Simulation summary

Compound, Symmetry, System, Method, Remark, Result
"otherwise adsorbate-free Si₀.₂₅Ge₀.₇₅(001) 2×1 surface, epitaxially strained to Si (−3.0%)", -, "reaction Cl* + H* → HCl(g) (recombinative desorption) at neighbouring atoms of two dimers in one row (Si-Cl and Si-H), 2.36 nm² simulation cell", r²SCAN+rVV10, one random arrangement of the alloy; the saddle may be that of another motion, Cl-H distance at the transition state (a bond that the reaction forms) 1.29 Å; Si-H distance at the transition state (a bond that the reaction breaks) 3.60 Å; Si-Cl distance at the transition state (a bond that the reaction breaks) 2.74 Å; lower bound on the transition state's imaginary frequency 232 cm-1
clean (110) surface of molybdenum, -, "In atom (bonded to 4 Mo of the surface) of reacted InCl3 (split into In (on Mo) and 3 × Cl (on Mo)), surface concentration Γ = 0.89 nm⁻²", PBEsol ΔSCF on r²SCAN+rVV10 geometries, "its lab check passed, but had no case like this; its calibration, in a metal, may not carry over; other products may be lower", "core-level In 3d5/2 binding energy (from the Fermi level, calibrated to one measured line) 443.34 eV"
the reaction CH3OH* → CH2OH* + H* on Ir(111) precovered with 13.6 F per nm², -, 1.03 nm² cell, optB88-vdW//rev-vdW-DF2, the same calculation in rev-vdW-DF2 missed its lab check on clean surfaces' barriers, "activation barrier from the adsorbed reactant 0.78 eV; reverse activation barrier from the separately adsorbed products 0.66 eV; energy of the transition state less that on the clean surface, both relative to the gas -1.35 eV"
"the gas-phase dissociative ionization e⁻ + Ir(C4H6) → Ir + 1,3-C4H6⁺ + 2 e⁻", -, ligand: butadiene, PBE0-D3(BJ)//ωB97X-D3(BJ), "not checked against measurements; includes a large, rough spin-orbit shift", thermochemical threshold energy at 0 K 10.94 eV
AlN, -, "yttrium substituting for aluminum, charge state 0, defect concentration 1×10²⁰ cm⁻³, orientational average", PBEsol (partly with r²SCAN force constants) + T-matrix and Boltzmann transport, the same calculation in r2SCAN missed its lab check, lattice thermal conductivity at 300 K (free paths limited by boundaries to 20 nm) 28.1 W/(m K); lattice thermal conductivity at 300 K (free paths limited by boundaries to 100 nm) 56.5 W/(m K); lattice thermal conductivity at 300 K (free paths limited by boundaries to 1000 nm) 84.8 W/(m K)
amorphous In-Zn oxide (In:Zn = 1:3), -, "Zn atom (bonded to 4 O; 3.68 Å from the defect) at an O vacancy (charge +2; the missing O was bonded to 3 In and 1 Zn; nearest metals Zn at 1.7 Å, In at 2.6 Å, In at 2.7 Å, In at 2.8 Å and Zn at 3.2 Å)", HSE06 on r²SCAN geometries, such values missed their lab check; a learned potential made the glass; includes a lasting rearrangement of the glass, quadrupole coupling C_Q of ⁶⁷Zn 17.0 MHz
Si, -, "vacancy–oxygen complex (v_Si–Oᵢ), charge -1, spin 1/2, about C2v symmetry, nucleus: O with 2 Si at 1.68 Å, part of the defect, 3.05 Å from the atom with the most spin", hybrid DFT (HSE06), -, principal ¹⁷O hyperfine value (smallest in size) 5.96 MHz; principal ¹⁷O hyperfine value (middle in size) 9.35 MHz; principal ¹⁷O hyperfine value (largest in size) 11.0 MHz; core-polarization part of the isotropic ¹⁷O hyperfine coupling 2.01 MHz
Co, "Fm3̄m, #225", "Mn–Mn solute pair (both atoms on Co lattice sites), 108-site supercell, 3.52 Å apart, on lattice sites 3.51 Å apart, sharing 4 host neighbours, parallel moments", DFT (r2SCAN), this method missed its lab check on indium's pairs in Cu and Ag; r2SCAN overstates cobalt's moment, binding energy (positive if they attract) -0.053 eV
pre-reactive complex of the abstraction IrH(CO)₄ + CH₃ → Ir(CO)₄ + CH₄ in the gas phase, -, doublet state, ωB97X-D3(BJ), -, entropy at 298 K and 1 bar relative to the separated reactants -71.6 J/(mol K); total Hirshfeld charge on the first reactant's atoms 0.00 e; net spin population on the first reactant's atoms 0.03
amorphous HfO₂ with 6.7×10¹⁴ OH/cm², -, "H2O adsorbed on a full inhibitor layer of trimethoxy(propyl)silane (bound by Si(nPr)(OMe)3 + H* → SiC5H13O2* + CH4O; 2.5 per nm²), A = 1.19 nm², P = 10 Pa", transition-state theory on optB88-vdW//r²SCAN+rVV10, r2SCAN+rVV10 missed its lab check on layers' densities and losses; one patch of a glass that a learned potential made, "log10 of the equilibrium fractional coverage by the intact molecule, ignoring reactions (250 °C) -6.4"
AsH₃ adsorbed at the bare (110) facet of NiAl, -, "coverage 1.08 per nm², reacted: split into AsH (on Al and Ni) and 2 × H (on Ni), 2 As-H bonds opened", RPBE, the same calculation in r2SCAN+rVV10 missed its lab check; other products may be lower, reactive adsorption energy from the gas (negative if exothermic) -1.17 eV
porous organosilicate glass (SiCOH) with two methyl groups to three Si (modelled as Si27C18O45H54), -, "one HF molecule, at one cell's lowest site, centred 2.62 Å from the nearest atom of the undisturbed glass, closest contact H to O 1.66 Å", PBE0-D3(BJ) on r²SCAN+rVV10 geometries, not checked against measurements; the glass is a bond-switching model, "solution energy (from the free gas, negative if bound) -0.45 eV"